Simulation summary

1. Mg₃Pt₂Ga₃ intermetallic (Cmcm): r2SCAN width of hyperbolic range 0.00 eV, mean interband ε2 from 800 to 2500 nm 55
2. Mo₄MnSi₃ (molybdenum manganese silicide) (I4/mcm): r2SCAN mean Bader basin volume (Mo) 14.5 Å³, mean Bader basin volume (Mn) 10.9 Å³, mean Bader basin volume (Si) 13.8 Å³